r2SCAN+rVV10 predicts that La6Ga2NF in Fm-3m has an average volume of lanthanum atoms by Bader partitioning of 25.9 Å³, an average volume of gallium atoms by Bader partitioning of 37.5 Å³, an average volume of nitrogen atoms by Bader partitioning of 12.9 Å³ and an average volume of fluorine atoms by Bader partitioning of 10.6 Å³.